With r2SCAN, we obtain for scandium at an interstitial site (Sc_i) in orthorhombic indium(III) molybdate a change in total cell magnetisation on addition of one scandium atom of 1 Bohr magnetons.